Simulation summary

At the DFT-HSE06 level, double perovskite Ba2NiMoO6 [Fm-3m] shows a free path beyond which half of the heat is carried at 300 K by the Boltzmann equation in HSE06 of 29.3 nm and a share of the heat-carrying phonons' scattering that is by four-phonon collisions at 300 K by the Boltzmann equation in HSE06 of 7.5 %.